Computed values

monolayer Ge2SSe in the SnS structure, Ge and S on top, Ge and Se at the bottom, homogeneous ferroelectric switching, lattice constants fixed, s the path length over all atoms by r2SCAN+rVV10 (remark: not checked against measurements; the gap closes away from the polar form, so it's sensitive to the k-mesh) -> energy at reaction coordinate s = 1.67 Å with respect to the initial structure 340.7 meV per 4-atom cell, energy at reaction coordinate s = 1.95 Å with respect to the initial structure 53.1 meV per 4-atom cell, energy at reaction coordinate s = 2.15 Å with respect to the initial structure 0.2 meV per 4-atom cell